Calculated properties

MACE-MPA-0 (machine-learned potential) predicts that Cr8NiPd [Cmmm] (remark: doubtful: the cell and its end members may not have kept one structure) has a Cr<sub>4</sub>Ni–Cr<sub>4</sub>Pd mixing energy (Fmmm endmembers as reference) of -8.933 meV per atom.